Simulation summary

IrBi6O12 [R-3]; a search for hops corrected in HSE06 (with a learned potential, which alone relaxed some or all structures) (remark: here with no correction for the supercell's size); activation energy for oxygen migration in all three dimensions by the vacancy mechanism, calculated with HSE06 0.89 eV
ordered SrHf0.25Ti0.75O3 [P4/mnc], ion: O, by: vacancy, directions: 3; HSE06 (on a learned potential's structures, which DFT didn't relax again where its forces were small, with any size correction from that potential's own relaxations, and in HSE06's lattice); activation energy for oxygen migration in all three dimensions by the vacancy mechanism, calculated with HSE06 0.46 eV
CaNi2O4 [Pbcm], ion: O, by: vacancy, directions: 3; HSE06 (on a learned potential's structures, which DFT didn't relax again where its forces were small, with any size correction from that potential's own relaxations, and in HSE06's lattice) (remark: here with no correction for the supercell's size); activation energy for oxygen migration in all three dimensions by the vacancy mechanism, calculated with HSE06 1.85 eV